Computed values

| crystal | space group | case | method | remark | result |
|---|---|---|---|---|---|
| Sr3TaGa2O9 | P-3m1 | neutral Sr vacancy (site 1 of 2), 30-atom cell | hybrid DFT (HSE06) | - | density of states within about 0.4 eV of the Fermi level 0.415 states/eV per atom |
| clinohedrite (CaH₂ZnSiO₅) | - | V_H (q = 0) (site 2 of 2), 40 atoms/cell | DFT-PBEsol | - | net spin moment of the cell 1 μB; largest spin moment on one atom 0.246 μB |
| monoclinic Ca₂Bi₂SbPO₈ | Cm, monoclinic | - | DFT (r2SCAN) | - | calculated band gap 2.35 eV |
| triclinic HgZn₅Se₆ | P1, triclinic | - | hybrid DFT (HSE06) | - | calculated widest gap near the Fermi level 1.705 eV; calculated gap between filled and empty levels 1.705 eV |
| monoclinic RbCrSnSe₄ | Pm, monoclinic | Ga_Sn, 1 out of 4 | TM | - | net spin moment of the cell 11 μB; largest spin moment on one atom 2.941 μB |
| monoclinic CsCu₂Cl₂I | P2₁/m, monoclinic | - | DFT-PBEsol | - | formation energy -0.96 eV per atom |
| Ti3Ir2Ga3 | P-62m | neutral Ti-on-Ir antisite, 24-atom cell | DFT (r2SCAN) | - | density of states within about 0.4 eV of the Fermi level 0.641 states/eV per atom |
| monoclinic LiCdI₃ | C2/m, monoclinic | ultrathin sheet, 1 ML | r2SCAN+D3(BJ) | - | cleavage energy 0.19 J/m² |
| monoclinic BaAs₂P | C2/m, monoclinic | - | SOGGA11 | - | volume 26.1 Å³ per atom |
| triclinic Lu₅ScIrO₁₂ | P1, triclinic | - | r2SCAN+D3(BJ) | - | volume 12.4 Å³ per atom |
| orthorhombic Nb₂FeZn | Cmmm, orthorhombic | - | r2SCAN-L | - | density of states within about 0.4 eV of the Fermi level 0.919 states/eV per atom |
| tetragonal Cd₄ZnTe₅(100) | I-4, tetragonal | slab thickness = 15.2 Å | r2SCAN+D4 | - | electron affinity 4.12 eV |
| orthorhombic Cu₂GeSeTe₂(010) | Imm2, orthorhombic | slab thickness = 12.3 Å | DFT (r2SCAN) | - | mean distance to the nearest neighbour 2.443 Å; distance between the film's outermost nuclei 10.61 Å; shortest distance between two atoms 2.329 Å |
| Ca2Ni2Zn | Immm | (100) surface, 4.1 Å film | r2SCAN+rVV10 | - | work function 3.19 eV |
| tetragonal Sr₂CuNi₃Sb₄ | P-4m2, tetragonal | V_Ni (q = 0) (5-fold site), 30-site supercell, all Δμ = 0 relative to the elemental phases | r2SCAN+rVV10 | doubtful: it includes the strain energy of another functional's geometry | formation energy 0.50 eV |
| CuMoO4-III | P-1 | Co substituting for Cu, 1 in 4 | AM05 | not the ground state; doubtful: the moment doesn't fit the electron count, so bands are partly filled on this k-mesh | net spin moment of the cell 3.071 μB; largest spin moment on one atom 2.514 μB |